Computed values

According to PBE+D3, cinnabar-type CdTe (at the lattice parameters of HgTe) has a theoretical band gap of 0.15 eV. When unstrained CdTe (F-43m) is measured, the band gap is 1.56 eV (bulk).

At the rVV10 level, In3GaSe3S (P3m1) ((0001) biaxial strain, ε = -1%) (remark: doubtful: the gap is so narrow that the bands may be inverted) shows a CBM effective mass of 0.06 m_0.